Q: What does ωB97M-V/SMD//B3LYP-D4 give for the aqueous oxidation of the Ge-Si bond of GeH(OH)2-SiH3 (a cluster model of SiGe) by H2O2 with HF (3 further explicit waters, etchant at 1 mol/L, its parts already together, multistep oxidation) (remark: this method missed its lab check)?
A: The electronic energy of the fourth intermediate relative to the separated reactants (with the bond broken and nothing in its place) is -55.5 kJ/mol, the electronic energy of the fifth transition state relative to the separated reactants (Ge-O forms, O-O breaks and 3 H transfers) is 22.2 kJ/mol and the ΔE_elec of the product complex vs. separated reactants is -506.0 kJ mol⁻¹.